Simulation summary

crystal; system; method; remark; result
hydroxylated (101) face of α-cristobalite SiO₂ with 4.9 OH nm⁻² present as single silanols; "band of the O-H stretch of weakly hydrogen-bonded OH bonded to Si (the lower in wavenumber of 2 such; one mode per cell) at the reacting site before the step Zr-O-H* + HfCl4 → Zr-O-HfCl3* + HCl (earlier: ZrCl4 binds at O-H and loses Cl as HCl, then H2O replaces the grafted group's Cl with OH, releasing HCl (three times)), computational cell 1.6 nm² in area"; rev-vdW-DF2; -; mean length of the bonds involved in the stretch 0.981 Å
clean, 2×1-reconstructed (001) face of silicon; band of the C-H stretch of CH bonded to three Si (one mode per cell) at the reacting site after the step AsH3(g) → AsH2* + H* (at the two atoms of one dimer (bare Si and bare C)), computational cell 2.4 nm² in area; rev-vdW-DF2; the product may have lower forms; mean length of the bonds involved in the stretch 1.108 Å
amorphous Si₃N₄ with 4.3 NH₂/nm² and 4.3 NH/nm²; band of the Si-N stretch of NH2 bonded to Hf and Si (one mode per cell) at the reacting site after the step N-H* + HfCl4 → N-HfCl3* + HCl, computational cell 1.2 nm² in area; GGA-PBEsol; "one small patch, and a learned potential made the glass; the product may have lower forms"; mean length of the bonds involved in the stretch 1.779 Å
bare Ru(0001); band of the symmetric Ru-C stretch of CH3 bonded to three Ru (one mode per cell) at the reacting site before the step Me* → CH2* + H* (earlier: Me is adsorbed alone), 1.0 nm² cell; rev-vdW-DF2; -; mean length of the bonds involved in the stretch 2.289 Å
hydroxylated α-Al2O3(0001), with 15.3 bridging OH per nm²; "band of the C-H stretch of CH bonded to two C and Ru (the higher in wavenumber of 2 such; one mode per cell) at the reacting site after the step Ru(chd)(CO)3 → Ru(chd)(CO)2* + CO (chd = 1,3-cyclohexadiene), 1.4 nm² cell"; GGA-PBEsol; the product may have lower forms; mean length of the bonds involved in the stretch 1.095 Å
hydroxylated m-HfO₂(001) with 7.6 bridging OH/nm²; "band of the Hf-O stretch of O bonded to three Hf (mixed with the antisymmetric Hf-O stretch of OH bonded to two Hf; antisymmetric Hf-O stretch of O bonded to three Hf; the higher in wavenumber of 2 such; one mode per cell) at the reacting site after the step O-H* + O-HfCl3* → (O)2HfCl2* + HCl (earlier: HfCl4 binds at O-H and loses Cl as HCl; one surface proton had also moved), computational cell 1.1 nm² in area"; rev-vdW-DF2; the product may have lower forms; mean length of the bonds involved in the stretch 2.095 Å
Ir(111) with a (2×2) O adlayer at quarter-monolayer coverage in fcc hollows; band of the symmetric C-H stretch of CH3 bonded to C (one mode per cell) at the reacting site after the step Ru(EtCp)2 → C14H17Ru* + H* (Ru(EtCp)2 dissociates at a C-H bond of an ethyl's CH3), computational cell 1.0 nm² in area; r²SCAN+rVV10; the product may have lower forms; "mean length of the bonds involved in the stretch 1.094 Å; interatomic force constant along the bond axis, from the Cartesian Hessian 29.7 eV/Å²"
amorphous InGaZnO4 with 6.9 OH per nm²; "band of the symmetric W-O stretch of O bonded to Ga and W (mixed with the Ga-O stretch of O bonded to Ga and W; one mode per cell) at the reacting site after the step O-H* + O-WF5* → (O)2WF4* + HF (earlier: WF6 binds at O-H and loses F as HF), 1.2 nm² cell"; rev-vdW-DF2; "one small patch, and a learned potential made the glass; the product may have lower forms"; mean length of the bonds involved in the stretch 1.829 Å